Cd3HgS4 [P-43m], Zn substituting for Hg, 1 in 4 by DD-r2SCANH → computed largest gap near EF 1.857 eV, computed energy separation between the highest filled and lowest empty states 1.857 eV
SrCa2Pt [Pnma], neutral O interstitial, 32-atom cell, from the pure elements by BLYP (remark: doubtful: it includes the strain energy of another functional's geometry) → formation energy E_f -5.77 eV
ordered In0.5Al0.5S [Pnma] by LDA → heat of formation -0.81 eV atom⁻¹
Nb2MnSi2 [P4/mbm], (100) slab, 9.5 Å thick film by HSE06 (remark: not the ground state) → vacuum work function 3.77 eV
CSiO4 [P2_1] by HSE06@PBE → computed largest gap near EF 8.624 eV, computed energy separation between the highest filled and lowest empty states 8.624 eV
PuRu [Pm-3m], (110) slab, 7.0 Å thick film by LDA (remark: doubtful) → magnetic moment 2.15 μB per atom
CrAsO4 [Pnma] by PBEsol → computed largest gap near EF 0.962 eV, computed energy separation between the highest filled and lowest empty states 0.962 eV
Ti4N3 [I4/mmm] by GFN1-xTB (tight binding) → incompressibility 213 GPa